First-principles data

hydrogen interstitial in low-density a-InGaZnO4 with a density of 5.53 g cm⁻³, simulation cell of 168 atoms, sample ID 1; HISS + transition-state theory with r²SCAN prefactors (remark: a learned potential made the glass; the activation energy is too high, to judge by measurements; the highest saddle's energy is only estimated); activation energy of the defect's diffusivity (charge +1, 100 to 400 °C) 1.17 eV; log10 of the diffusivity's Arrhenius prefactor in cm²/s (charge +1, 100 to 400 °C) -1.0
oxygen vacancy in amorphous In–Ga–Zn–O (In:Ga:Zn = 2:1:2), simulation cell of 161 atoms, sample ID 5; DD-PBE0 + transition-state theory with r²SCAN prefactors (remark: a learned potential made the glass; not checked against measurements; corrected for the glass's own relaxation); activation energy of the defect's diffusivity (charge +2, 100 to 400 °C) 1.40 eV; log10 of the diffusivity's Arrhenius prefactor in cm²/s (charge +2, 100 to 400 °C) -2.9
H interstitial in 3:1:1 (In:Ga:Zn) amorphous In-Ga-Zn oxide, simulation cell of 168 atoms, sample ID 6; HSE06 (relaxed in HSE06) + transition-state theory with r²SCAN prefactors (remark: a learned potential made the glass; the activation energy is too high, to judge by measurements); activation energy of the defect's diffusivity (charge +1, 100 to 400 °C) 1.44 eV; log10 of the diffusivity's Arrhenius prefactor in cm²/s (charge +1, 100 to 400 °C) -1.7
H interstitial in an amorphous In-Ga mixed oxide (In:Ga = 1:1 by moles of metal), simulation cell of 180 atoms, sample ID 3; DD-PBE0 + transition-state theory with r²SCAN prefactors (remark: a learned potential made the glass; the activation energy is too high, to judge by measurements); activation energy of the defect's diffusivity (charge +1, 100 to 400 °C) 1.44 eV; log10 of the diffusivity's Arrhenius prefactor in cm²/s (charge +1, 100 to 400 °C) -0.6